Calculated properties

Task: estimate the rev-vdW-DF2 result for the reaction Ti(N(CH3)2)2Cl2* → Ti(N(CH3)2)2Cl* + Cl* on Al-terminated γ-TiAl(110) precovered with 7.3 Cl per nm² (1.37 nm² cell) (remark: the layer has a lower arrangement that the search missed; the saddle has no imaginary mode on a rigid slab; the surface itself rearranges; counts from the reactant's rearranged layer; the top may be too high, as its layer is in a higher form than the reactant's; the search may have missed a lower arrangement of the layer; may include a further rebuilding of the surface; the layer is metastable).
Answer: Ti-Cl distance in the transition state (breaking bond) 3.55 Å, net Bader charge on the adsorbate in the transition state -1.64 e and zero-point correction to the forward barrier 0.09 eV